Calculated properties

Formula & Case & Method & Remark & Lower limit of log10 of the uptake-rate ratio Ru(0001)/SiO$_{2}$ at 250 °C & Lower limit of log10 of the uptake-rate ratio Ru(0001)/SiO$_{2}$ at 350 °C & Orders of magnitude by which uptake on Ru(0001) is faster than on SiO$_{2}$ at 250 °C, upper limit & Orders of magnitude by which uptake on Ru(0001) is faster than on SiO$_{2}$ at 350 °C, upper limit \\
\hline
bare Ru(0001) versus amorphous SiO2 with 4.1 OH per nm² & initial uptake of tricarbonyl(trimethylenemethane)ruthenium after the inhibitor 2,2,6,6-tetramethyl-3,5-heptanedione (enol) (100 Pa; a layer with a one-molecule gap in each cell wherever it stays), precursor at 10 Pa & transition-state theory on rev-vdW-DF2//r2SCAN+rVV10 (no better than guessing on published processes) & this method missed its lab check on sticking probabilities; first steps on ideal surfaces, not a film's selectivity; one patch of a glass that a learned potential made; the limits are for a further step that takes 1 s or no time; the reference surface relaxed to a lower form; the slab has a lower form; this approach missed its lab check on selectivity; uptake on Ru(0001) is rough; uptake on SiO2 may be too low & 7.9 & 7.5 & 10.3 & 11.6 \\